| Crystal | Symmetry | Functional | Volume [Å³ per atom] |
|---|---|---|---|
| NbRbCl$_6$ | R$\bar{3}$m | DFT-r2SCAN | 29.3 |
| ordered MgZr$_{0.5}$Ti$_{0.5}$ | P4mm | DFT-PBEsol | 20.8 |
| shandite-type In$_2$Rh$_3$S$_2$ | - | PET-OMat-S (machine-learned potential) | 18.1 |
| HgCdSn$_4$Se$_2$Te$_4$ | C2 | DFT-PBEsol | 28.1 |
| PbAgTeF | P4/nmm | DFT-PBEsol | 21.7 |
| PbCGe$_2$Si$_6$ | Cm | SOGGA | 19.1 |
| Sc$_2$FeSiGe | Imm2 | MACE-MPA-0 (machine-learned potential) | 16.7 |
| Ga$_2$Cu$_3$Y$_2$ | C2/m | GAM | 18.7 |